Calculated properties

1. Mg2ZrRh (C2/m), neutral Zr vacancy, 32-atom cell: HSEsol density of states within about 0.4 eV of the Fermi level 0.469 states/eV per atom
2. Ca2Ge4Pt3Zr (P-4m2), V_Pt^{×} (5-fold site), 30-atom cell: optB88-vdW density of states within about 0.4 eV of the Fermi level 0.460 states/eV per atom